Calculated properties

CaLaH₅ in P4/mmm, No. 123 was studied in DD-r2SCANH with spin-orbit coupling, where its energy by which the lowest direct gap exceeds the band gap with the DD-r2SCANH functional equals 1.29 eV. Al₂S₃ (aluminum sulfide) in Cc, No. 9 was studied in DD-r2SCANH, where its energy by which the lowest direct gap exceeds the band gap with the DD-r2SCANH functional equals 0.12 eV. BaSrPtH6 in C2221 was studied in DD-r2SCANH with spin-orbit coupling, where its energy by which the lowest direct gap exceeds the band gap with the DD-r2SCANH functional equals 0.05 eV. Within DD-r2SCANH, MgP₄ (magnesium tetraphosphide) in C2/c, No. 15 is found to have an energy by which the lowest direct gap exceeds the band gap with the DD-r2SCANH functional of 0.14 eV. malayaite (CaSnSiO₅) was studied in DD-r2SCANH with spin-orbit coupling, where its energy by which the lowest direct gap exceeds the band gap with the DD-r2SCANH functional equals 0.12 eV. Within DD-r2SCANH, nitratine (sodium nitrate) is found to have an energy by which the lowest direct gap exceeds the band gap with the DD-r2SCANH functional of 0.31 eV.